Simulation summary

According to r²SCAN, Ba4I2OPt [No. 10] has a density of states N(E) averaged over approximately E_F ± 0.2 eV of 0.427 states/eV per atom. At the DFT-LDA level, Mn2CuGa [P4/mmm] shows a density of states N(E) averaged over approximately E_F ± 0.2 eV of 1.085 states/eV per atom, an average v_F of 2.451 10⁵ m/s, a spin polarisation near the Fermi level of 31.17 %, a largest atomic spin magnetic moment of 2.057 μB, an E_MAE (easy axis > 0) of 0.121 meV atom⁻¹ and a MCA energy density (+ easy axis, − easy plane) of 1.659 MJ/m³.